- ScTaC (P-3m1, trigonal), (0001) face: r²SCAN surface energy 1.2 J/m^2